An In atom (bonded to 6 O; 3.90 Å from the defect) at interstitial H (charge -1; as H on metal; nearest metals In at 1.7 Å, In at 2.5 Å, In at 3.1 Å, In at 3.3 Å and In at 3.4 Å) in amorphous ternary oxide containing indium and zinc in a mole ratio of 5 to 1 was studied in HSE06 on r²SCAN geometries (remark: such values missed their lab check, which had only other elements; a learned potential made the glass; usually not the lowest form at this charge; includes a lasting rearrangement of the glass), where its ¹¹⁵In quadrupolar coupling constant C_Q equals -315 MHz.
gaseous Rh(PF3)4 (name: tetrakis(trifluorophosphine)rhodium) was studied in G0W0@ωB97X-D3(BJ)//ωB97X-D3(BJ) (remark: not checked against measurements), where its ionisation energy of occupied level 19, counted from the highest, degenerate levels grouped equals 38.5 eV and its ionisation energy of occupied level 20, counted from the highest, degenerate levels grouped equals 40.0 eV.
Within HSE06-D3(BJ)//r²SCAN+rVV10 with a ωB97M-V cluster correction, the etch step (*N)2(*NH)Si(OH) + H2O(g) + NH3(g) → (*N)2Si(OH)2···*NH2 + NH3(g) (H2O adding across the Si-N back bond (to *NH), with NH3 as the proton's relay) on β-Si3N4(0001) with 6.0 NH2 and 6.0 NH per nm² (1.50 nm² cell) (remark: not checked against measurements; a better way to the gas may need less) is found to have a desorption energy E_des of the volatile product of 0.44 eV.
Within r²SCAN on r²SCAN+rVV10 geometries, one He atom in amorphous WO3 network (at the bottleneck of one simulation cell, centered 3.44 Å from the nearest atom of the unperturbed glass, shortest guest–host contact He···O 3.43 Å) (remark: not checked against measurements; a learned potential made the glass; its cells are open ones, with large voids; the top is approximate, as no saddle converged) is found to have a permeation barrier (highest point on the lowest-barrier path through the glass, relative to the free gas) of 0.00 eV and a bottleneck energy of the easiest diffusion path through the glass, relative to the most stable site of 0.01 eV.
Within HSE06 at r²SCAN's lattice, a defect pair of H at an interstitial site and H at an interstitial site in polar orthorhombic HfO2 in Pca21 (charge -2, C1 symmetry, local vibrational mode: the highest of 6) is found to have a harmonic vibrational frequency (96-site supercell, single k-point) of 1694 cm-1.
Within ωB97M-V//ωB97X-D3(BJ), the gas-phase dissociation MnCp(CO)(N2)⁺ → MnCp(N2)⁺ + CO (remark: not checked against measurements; a ground state's spin is unsure) is found to have an E_diss at 0 K of 0.57 eV.
ZnO:Hf with compensating cation vacancies, layered hexagonal with the layers fixed flat, cation-site fractions 2.08% Hf and 2.08% vacant (σ = 0, single SQS configuration, Zn46HfO48) was studied in r²SCAN+rVV10, where its average QTAIM atomic charge of Zn equals 1.31 e, its average QTAIM atomic charge of Hf equals 2.61 e and its average QTAIM atomic charge of O equals -1.31 e.
Within r²SCAN with a full core hole, an O atom (neighbours Zn at 1.92 Å (which has 4 O), Zn at 2.06 Å (4 O), In at 2.13 Å (5 O), In at 2.37 Å (6 O); 2.03 Å from the defect) at an O vacancy (charge +2; the missing O was bonded to 1 In and 3 Zn; nearest metals Zn at 2.2 Å, In at 2.2 Å, Zn at 2.3 Å, Zn at 2.3 Å and In at 2.8 Å) in amorphous In-Ga-Zn-O (In:Ga:Zn = 5:1:3) (remark: such values missed their lab check; a learned potential made the glass) is found to have an oxygen K-edge absorption threshold shift ΔE relative to the same atom in the absence of the defect of 0.44 eV and an O K-edge XAS centroid shift vs. the same atom in the defect-free structure of 0.27 eV.
A Cd substitutional on Pb in galena (PbS) was studied in HSE06, where its distance between Cd and its nearest neighbor S in the 0 charge state equals 2.78 Å and its cadmium displacement from the lattice site in the 0 charge state equals 0.01 Å.
Within RPBE//r²SCAN+rVV10, a neutral S atom on Si's site in clean Si(001)-2×1 (2.36 nm² cell) (remark: r2SCAN+rVV10 missed its lab check; includes a rearrangement of the surface; the reference's carrier lies at the surface, so it depends on that one's depth) is found to have a fourth-layer segregation energy under a dimer row, referenced to the ninth layer, negative if favourable of -1.55 eV.
Within DD-r²SCAN, a defect pair of an Y substitutional on Al and a Si substitutional on Al in α-Al2O3 (charge-state-specific ground-state geometry) (remark: not checked against measurements) is found to have a lowest principal elastic dipole moment at charge -1 and EF = Ev (positive sign: defect expands the lattice) of 31.2 eV, an intermediate principal value of the elastic dipole tensor (positive = expansive) for charge state -1, Fermi level at the VBM of 45.7 eV and a most positive principal value of the elastic dipole tensor for charge state -1, Fermi level pinned at the VBM (positive for an expansive defect) of 45.7 eV.
One impact of a neutral 25 eV Ar atom on Cl-terminated Si(100)-(2×1) with 6.8 Cl per nm² replaced by F (θi = 0°, b = 1.31 Å from Si at −2.5 Å and 0.63 Å from Si at −3.8 Å relative to the top, T_slab = 0 K, depth positive below the host's top atom and negative above) was studied in r²SCAN molecular dynamics (remark: one trajectory, not a mean), where its projectile kinetic energy at 1.2 fs equals 25.01 eV, its projectile kinetic energy at 7.1 fs equals 24.93 eV, its projectile kinetic energy at 13 fs equals 24.51 eV, its projectile kinetic energy at 19 fs equals 23.68 eV, its projectile kinetic energy at 25 fs equals 23.28 eV and its projectile kinetic energy at 31.2 fs equals 23.21 eV.
Within harmonic transition-state theory on optB88-vdW//rev-vdW-DF2, H loss from Ta(CH3)3(NH2)Cl2* to give Ta(CH3)3(NH)Cl2* and H* on the N-terminated (10-11) facet of epsilon-TaN (remark: the same calculation in rev-vdW-DF2 missed its lab check on barriers) is found to have a log10 kb (s⁻¹ per site, unit coverages) at 300 °C of -14.5.
a bilayer of GaSe-type Ga2SSe (Se-Ga-Ga-S from the bottom) on GaSe sliding from AbbA BccB to AbbA CaaC stacking (registry given bottom first, anions in caps, strained to a shared lattice constant a) was studied in optB86b-vdW (remark: not checked against measurements; sensitive to the choice of valence shells), where its interlayer binding energy (in AbbA CaaC stacking) equals 18.84 meV/Å², its sliding barrier (out of AbbA CaaC stacking) equals 13.99 meV per unit cell, its sliding barrier per area (out of AbbA CaaC stacking) equals 1.163 meV/Å², its sliding barrier (out of AbbA BccB stacking) equals 13.60 meV per unit cell and its peak interlayer shear stress (out of AbbA CaaC stacking) equals 271 MPa.
Cl at the Σ3 STGB (boundary plane (111), tilt axis [1-10]) in bcc W (at interstitial sites, 1.44 atoms nm⁻² of solute) was studied in PBEsol with spin–orbit coupling + Landauer transport (remark: the same calculation in r2SCAN missed its lab check on pure metals' clean boundaries; may not be converged), where its excess specific resistance relative to the clean boundary equals -0.16 fΩ m², its specific resistance equals 1.29 fΩ m², its mean electron reflection probability equals 50.4 % and its ballistic Landauer conductance per unit area equals 0.3917 ×10¹⁵ S/m².
Within HISS, V_Si near the pseudomorphic Ge/Si(001) interface (7.5 Å into the Si from interface 1, at a site bonded to 4 Si, Fermi level at the VBM of Ge, against Si) (remark: one site in one model; not checked against measurements) is found to have an E^f (q = 0) of 4.85 eV, an E^f (q = -1) of 4.73 eV and an E^f (q = -2) of 4.90 eV.